Q: What does GGA-PBEsol give for RaIn2Ga2 [I4/mmm]?
A: The mean atomic volume is 26.2 Å3/atom.